Simulation summary

[RPBE on rescaled r²SCAN geometries] CoSi₂ [Fm3̄m, #225], freestanding NW (wire axis ∥ [100], D = 0.6 nm), 12 atoms per unit cell, composition Co₄Si₈ (remark: partly reconstructed from the ideal cut): largest atomic magnetic moment = 0.78 μB, lowest atomic magnetic moment (negative if opposed to the largest) = -0.01 μB, net sum of the atomic magnetic moments (per 12-atom cell) = 1.19 μB
[r²SCAN] RuAl [Pm-3m], free-standing 1.47 nm diameter [100] nanowire, 38 atoms per repeat, as Al19Ru19 (remark: magnetic here, unlike the bulk, perhaps spuriously; functionals differ widely on its moments): largest atomic magnetic moment = 1.24 μB, lowest atomic magnetic moment (negative if opposed to the largest) = -0.25 μB, net sum of the atomic magnetic moments (per 38-atom cell) = 5.56 μB